Calculated properties

[DFT-PBEsol] CoAuSn₆ [#148], Pd-for-Au substitution, 1 out of 4: density of states within about 0.4 eV of the Fermi level = 0.548 states/eV per atom
[MACE-MPA-0 (machine-learned potential)] Y₄SnC₂Bi [#187] (remark: without LO-TO splitting): highest zone-center phonon = 335 cm⁻¹